Q: What does HSE06 give for silver interstitial near the heterointerface of an amorphous HfO2 film on amorphous InGaZn4O7 (on the amorphous InGaZn4O7 side of interface 2 at 3.7 Å, 4 O neighbours in the +5 state and 3 O + 3 Zn in the +1 state) (remark: one site in one model; the defect moves or rebonds away from this site; its depth differs with its charge)?
A: The net magnetic moment (spin only) in charge state +5 is 0.00 μB, the shortest bond length of the Ag atom, to O, charge state +5 is 1.940 Å and the IAO partial charge on Ag (charge state +5) is 1.31 e.

Task: estimate the r²SCAN+rVV10 result for the reaction HI(g) → I(surface) + 1/2 H2(g) on initially clean Au(100) after adsorption of 0.7 I atoms per nm² (surface unit cell of 1.34 nm²) (remark: this method missed its lab check).
Answer: average reaction energy from zero to this coverage -1.48 eV

Task: estimate the PBEsol on HSE06 geometries result for a manganese dopant on a gallium site neighboring a magnesium dopant on a gallium site in GaN (charge +1, spin 1, about Cs symmetry, nucleus: Ga with 4 N at 1.93 to 2.05 Å, 3.19 Å from the atom with the most spin).
Answer: nuclear quadrupole coupling constant (NQCC) of gallium-69 26.8 MHz and Voronoi atomic spin population ρ 0.009 electrons

Task: estimate the rev-vdW-DF2 result for atomic H adsorbate on Al-terminated RuAl(100) with a preadsorbed H density of 11.2 per nm² (1.61 nm² surface supercell) (remark: this method missed its lab check on clean surfaces; the clean surface's cell may differ in width).
Answer: ΔΔE_ads vs. clean surface (positive = weaker binding) -0.04 eV

Q: What does HSE06//r²SCAN+rVV10 give for the reaction 1/2 O2(g) → O(surface) on diamond(100)-(2×1), with one H on each dimer atom, after adsorbing 1.0 O per nm² (surface unit cell of 1.01 nm²) (remark: r2SCAN+rVV10 missed its lab check on metals; a rebuilt layer, which a real surface needn't reach)?
A: The average reaction energy from zero to this coverage is -1.58 eV.

Q: What does PBE0-D3(BJ)//ωB97X-D3(BJ) give for the gas-phase dissociation As(OH)(OiPr)2 → As(OiPr)2 + OH (remark: not checked against measurements)?
A: The BDE at 0 K is 3.76 eV.

Task: estimate the r²SCAN+rVV10 result for the band of the Si-O stretch of OH bonded to Hf and Si (mixed with the motion of the slab's own bonds; bend of OH bonded to Si; 2 modes per cell) at the reacting site after the step O-HfCl3* + N2H4 → O-HfCl2(NHNH2)* + HCl (earlier: HfCl4 binds at O-H and loses Cl as HCl) on hydroxylated (101) face of α-cristobalite SiO2 with 4.9 OH nm⁻² present as single silanols (1.6 nm² supercell) (remark: not checked against measurements; the product may have lower forms; less sure, as it couples to atoms that were held).
Answer: IR band intensity per simulation cell (electric field along the surface normal) 47 km/mol

Task: estimate the HSE06 result for hydrogen in an interstitial position neighboring a silicon dopant on a gallium site in GaAs (charge +1, spin 1/2, about C3v symmetry, nucleus: As with 4 Ga at 2.44 to 2.45 Å, 8.5 Å from the atom with the most spin, mean of 3 alike) (remark: this charge is never the stable one; the isotropic part lacks core polarization; in a test radical the isotropic part was over 25% off the all-electron value).
Answer: principal HFCC A(⁷⁵As), smallest in magnitude 12.3 MHz, ⁷⁵As hyperfine principal component A2 (ordered by magnitude) 12.5 MHz and ⁷⁵As principal hyperfine coupling constant of largest magnitude 19.2 MHz

Task: estimate the r²SCAN with half a core hole result for an O atom (neighbours Zn at 1.91 Å (which has 3 O), Ga at 1.91 Å (3 O), Zn at 1.92 Å (4 O), Zn at 2.11 Å (4 O); 2.74 Å from the defect) at an O vacancy (charge 0; the missing O was bonded to 1 In, 1 Ga and 1 Zn; nearest metals In at 1.4 Å, Ga at 1.4 Å, Zn at 2.6 Å, Zn at 3.4 Å and Zn at 3.5 Å) in low-density a-InGaZnO4 (ρ = 5.24 g/cm³) (remark: such values missed their lab check; a learned potential made the glass).
Answer: O K-edge NEXAFS onset shift referenced to the same atom without the defect -0.60 eV and O K-edge absorption centroid shift relative to the same atom without the defect -0.07 eV

Q: What does r²SCAN give for In on Zr's site in HfZrO4 (P-1) (an ordered alloy) (remark: this charge state isn't settled)?
A: The shortest In–O bond length, q = +3 is 2.07 Å and the Δr(In) from the lattice site, q = +3 is 0.24 Å.

Q: What does r²SCAN give for substitutional Pd on the Ge site at the 30° Shockley partial dislocation in Ge (#227) (Burgers vector 1/6⟨112⟩, line along ⟨110⟩, glide plane (111), core structure: glide set, with its core atoms paired along the line, one defect per 16.1 Å of line)?
A: The d_min(Pd–X) in bulk, X = any neighboring atom, charge state 0 is 2.40 Å, the Löwdin atomic charge on Pd in the bulk (q = 0) is 0.40 e and the relaxation volume in the bulk, charge state 0 is -1.5 Å³.

Q: What does HSE06 give for a gold dopant on an aluminum site in alpha-Al2O3 (charge -1, spin 1/2, about C1 symmetry, nucleus: O with 3 Al at 1.81 to 1.93 Å and 1 Au at 2.05 Å, 2.05 Å from the atom with the most spin) (remark: the sign means little, as η is near 1)?
A: The quadrupolar coupling constant χ of oxygen-17 is -2.66 MHz and the nuclear quadrupole coupling asymmetry η is 0.96.